First-principles data

At the vdW-DF3-opt2 level, KRbO (R-3m) shows a net spin moment of 0.00 μB/atom.
At the DFT (PBE) level, AcCs3I6 (P21/c) shows a net spin moment of 0.00 μB/atom.
At the DFT (PBE) level, PrRhBi (Pnma) (remark: 4f moments left out) shows a net spin moment of 0.00 μB/atom.
According to HSE06 hybrid DFT, Sn2BrF3 (P-3m1) has a net spin moment of 0.00 μB/atom.
According to HSE06 hybrid DFT, PdMnF4 (Cmmm) has a net spin moment of 0.50 μB/atom.
At the r2SCAN+U+rVV10 level, TiMnLiBr6 (C2) (remark: the magnetic order is undecided) shows a net spin moment of 0.67 μB/atom.
At the r2SCAN meta-GGA level, BeZr5Ge3 (P63/mcm) shows a net spin moment of 0.00 μB/atom.
According to r2SCAN+rVV10, Y6Lu2Ge3I8 (P2/m) has a net spin moment of 0.00 μB/atom.
At the r2SCAN meta-GGA level, FeO (P4/nmm) shows a net spin moment of 0.00 μB/atom.
According to r2SCAN meta-GGA, L10 ZnPd has a net spin moment of 0.00 μB/atom.
According to r2SCAN meta-GGA, RuEuSi (P4/nmm) has a net spin moment of 2.38 μB/atom.
At the r2SCAN meta-GGA level, RhLiGe (Pnma) shows a net spin moment of 0.00 μB/atom.